{"compound": "Fm-3m Rb2Se(110) on P-43m Cu3NbSe4(110), fit 2", "method": "r2SCAN+rVV10", "work of interfacial separation [J/m²]": 0.668, "shortest nearest-neighbour distance across the interface [Å]": 2.26, "dipole-induced potential shift at the interface [eV]": -0.782}